| formula | symmetry | theory | bulk modulus K [GPa] |
|---|---|---|---|
| Al₅Bi₂In₃P₂Sb₄ | Cm, no. 8 | PET-OMat-S (machine-learned potential) | 45 |
| B₃Co₄ | C2/c, no. 15 | SevenNet-0 (machine-learned potential) | 279 |
| Heusler MgNi₂Sn | - | DFT-PBEsol | 130 |
| In3PAsSb | P3m1 | SevenNet-l3i5 (machine-learned potential) | 42 |